DFT results

- AuI (space group Fddd), Ni substituting for Au, 1 in 16: r2SCAN+rVV10 total magnetization of the cell 1 μB, maximum local spin moment 0.930 μB
- NiCu3O6 (space group Cmmm), Cl substituting for O (4-fold site), 1 in 18: HSE12s total magnetization of the cell 10 μB, maximum local spin moment 1.336 μB
- Sr₄AuN₂I (space group R3̄m), substitutional tellurium impurity at the iodine site, sublattice concentration 1/4: r²SCAN (remark: doubtful) total magnetization of the cell 0.947 μB, maximum local spin moment 0.285 μB
- Sc₃Ga₂Al₃N₈ (space group P3m1), substitutional iron impurity at the gallium site (site 2 of 2), sublattice concentration 1/6: PBEsol+SOC total magnetization of the cell 4.995 μB, maximum local spin moment 3.743 μB, largest single-atom μ_orb (magnitude) 0.022 μB
- UCaO4 (space group R-3m), neutral Ca vacancy, 24-atom cell: GGA-PBEsol total magnetization of the cell 2 μB, maximum local spin moment 0.248 μB
- rhombohedral potassium metaniobate (space group R3m), substitutional indium impurity at the niobium site, sublattice concentration 1/7: GGA-PBEsol (remark: doubtful) total magnetization of the cell 1.999 μB
- MgPt₂Ni (space group P4/mmm), neutral interstitial oxygen, supercell size: 32 atoms: HSE06 total magnetization of the cell 9.398 μB, maximum local spin moment 1.355 μB
- Sr₃Fe₃Si₂SbO₁₄ (space group P321), substitutional nickel impurity at the iron site, sublattice concentration 1/6: r²SCAN (remark: not the ground state) total magnetization of the cell 28 μB, maximum local spin moment 3.902 μB
- CuPbF₆ (space group P1̄), substitutional gold impurity at the copper site, sublattice concentration 1/4: MS0 (remark: doubtful: the run may have ended in a false, metastable or unconverged electronic or spin state) total magnetization of the cell 4 μB
- pyrite-type tin(IV) oxide, substitutional iridium impurity at the tin site, sublattice concentration 1/8: vdW-DF2 total magnetization of the cell 1.032 μB, maximum local spin moment 0.612 μB
- rock-salt PbTe (space group Fm-3m), neutral Pb vacancy, 32-atom cell: GGA-PBEsol (remark: doubtful) total magnetization of the cell 0.484 μB, maximum local spin moment 0.037 μB
- Mg3CdZn2O6 (space group P-4m2), Cu substituting for Mg (site 2 of 2), 1 in 12: GGA-PBEsol total magnetization of the cell 1 μB, maximum local spin moment 0.584 μB
- disodium calcium diphosphate (space group P1̄), neutral missing phosphorus atom (site 1 of 2), supercell size: 48 atoms: GGA-PBEsol total magnetization of the cell 5 μB, maximum local spin moment 1.405 μB
- chalcopyrite silver indium disulfide (space group I4̄2d), substitutional titanium impurity at the indium site, sublattice concentration 1/10: MS2 total magnetization of the cell 1 μB, maximum local spin moment 0.874 μB
- aluminium nitride (space group Fm3̄m), substitutional manganese impurity at the aluminum site, sublattice concentration 1/16: r2SCAN+rVV10 total magnetization of the cell 4 μB, maximum local spin moment 3.510 μB
- silver aluminum ditelluride (space group I4̄2d), substitutional bismuth impurity at the tellurium site, sublattice concentration 1/16: PBEsol+D3 total magnetization of the cell 0.972 μB, maximum local spin moment 0.416 μB
- Cs₆Na₃Ir₃O₂Cl₁₆ (space group P1̄), distant dopant pair: optPBE-vdW total magnetization of the cell 2.001 μB, maximum local spin moment 0.419 μB
- Al₄TeSe₂S (space group P3m1), substitutional iodine impurity at the sulfur site, sublattice concentration 1/4: HSE03 (remark: doubtful) total magnetization of the cell 0.500 μB, maximum local spin moment 0.022 μB
- In₅GaAlP₇ (space group R3m), neutral missing phosphorus atom (site 7 of 7), supercell size: 42 atoms: GGA-PBEsol (remark: doubtful: the moment doesn't fit the electron count, so bands are partly filled on this k-mesh) total magnetization of the cell 0.766 μB, maximum local spin moment 0.080 μB
- ordered In₀.₈₇₅Ga₀.₁₂₅Se (space group P3m1), neutral missing indium atom (site 7 of 7), supercell size: 48 atoms: r2SCANh (remark: doubtful) total magnetization of the cell 0.500 μB, maximum local spin moment 0.035 μB
- PtBr₂I₂ (space group P1̄), neutral missing bromine atom (site 2 of 2), supercell size: 30 atoms: r²SCAN total magnetization of the cell 1 μB, maximum local spin moment 0.364 μB
- NaSrGaF₆ (space group P312), substitutional oxygen impurity at the fluorine site, dopant: O, 16.7%: r²SCAN total magnetization of the cell 1 μB, maximum local spin moment 0.840 μB
- scheelite-type yttrium vanadate, neutral missing oxygen atom, supercell size: 24 atoms: r²SCAN total magnetization of the cell 2 μB
- Mg₂InCr₃S₈ (space group R3̄m), substitutional copper impurity at the magnesium site, sublattice concentration 1/4: SCAN+rVV10 (remark: not the ground state) total magnetization of the cell 17 μB, maximum local spin moment 2.966 μB